{"compound": "TiNbZn2", "space_group": "P4/mmm", "system": "neutral N interstitial, 32-atom cell", "method": "HSEsol", "DOS within ~0.4 eV of EF [states/eV per atom]": 0.440}
{"compound": "KRb₃Li₄Te₄", "space_group": "I4mm", "method": "hybrid DFT (HSE06)", "Debye characteristic temperature from elastic data [K]": 185.3}